{"compound": "Hf2PtPd", "space_group": "Cmmm", "method": "optB88-vdW", "average volume per atom [Å3/atom]": 18.3}
{"compound": "Mg2Zn3S4Se", "space_group": "I-4m2", "method": "HSE06", "average volume per atom [Å3/atom]": 21.7}
{"compound": "pyrochlore Lu₂V₂O₇", "system": "uniaxial strain ∥ [110]: +2.4%, transverse dimensions constant", "method": "MACE-MPA-0 (machine-learned potential)", "strain energy [meV per atom]": 5.911, "σ_uniaxial (tensile > 0) [GPa]": 6.820}
{"compound": "monoclinic Co₂NiAl₃", "space_group": "C2/m", "method": "BEEF-vdW", "formation energy from the elements [eV/atom]": -0.43}
{"compound": "triclinic K₆B₂AsP₃", "space_group": "P1", "method": "r2SCAN", "lowest zone-center optical phonon frequency (negative if imaginary) [cm-1]": 64.12, "average ε_∞": 4.085, "long-wavelength index of refraction (isotropic average)": 2.021}
{"compound": "VW2B2", "space_group": "P4/mbm", "method": "SCAN", "density of states within about 0.2 eV of the Fermi energy [states/eV per atom]": 0.396}
{"compound": "Ca2CuPtN", "space_group": "P4/mmm", "method": "HSE06", "G_H [GPa]": 48.68, "E_VRH [GPa]": 122.3, "C11 [GPa]": 147.5, "C12 [GPa]": 36.62, "C13 [GPa]": 43.59, "C33 [GPa]": 223.2}
{"compound": "orthorhombic ordered In₁.₅Ga₀.₅NAs", "space_group": "Cmm2", "method": "r2SCAN", "remark": "without LO-TO splitting", "maximum zone-center phonon frequency (no LO-TO splitting) [cm-1]": 457}
{"compound": "orthorhombic Ag₂SiSe₃", "space_group": "Cmc2₁", "method": "r2SCAN", "formation energy from the elements [eV/atom]": -0.32}
{"compound": "rhombohedral KCoSe₂", "space_group": "R3m", "method": "BLYP", "formation energy from the elements [eV/atom]": -0.59}
{"compound": "rhombohedral PbSi₆C₂Ge₅", "space_group": "R3m", "method": "HSE06", "formation energy from the elements [eV/atom]": 0.36}
{"compound": "tetragonal palladium(II) selenide", "space_group": "P4₂/mmc", "method": "LDA", "calculated band gap E_g [eV]": 0.00, "experiment": "PdSe (B34, P42/m): band gap 0.2 eV (polycrystal, thermal gap, n-type)"}
{"compound": "delafossite InCuO₂", "space_group": "R3̄m", "method": "PBEsol", "remark": "doubtful: two programs disagree under PBEsol", "orientation-averaged phonon thermal conductivity at 300 K [W m⁻¹ K⁻¹]": 26.40, "300 K lattice thermal conductivity (LTC) transverse to the c axis [W m⁻¹ K⁻¹]": 23.36, "lattice thermal conductivity κ_L along c at 300 K [W m⁻¹ K⁻¹]": 32.48, "directionally averaged lattice thermal conductivity at 300 K without isotope scattering [W m⁻¹ K⁻¹]": 26.96}
{"compound": "monoclinic strontium aluminum tantalate", "space_group": "C2/m", "method": "MACE-MPA-0 (machine-learned potential)", "remark": "without LO-TO splitting", "maximum zone-center phonon frequency (no LO-TO splitting) [cm-1]": 816}
{"compound": "monoclinic Fe₃Pt₆MnNi₂", "space_group": "C2/m", "method": "HSE06", "remark": "not the ground state", "calculated band gap E_g [eV]": 0.00}
{"compound": "Ba2AlGa3O8", "space_group": "P1", "method": "PBEsol", "polycrystalline longitudinal sound velocity [km/s]": 5.052, "transverse sound velocity v_t of the polycrystalline aggregate [km/s]": 2.622, "Debye temperature from elastic wave velocities [K]": 351.4}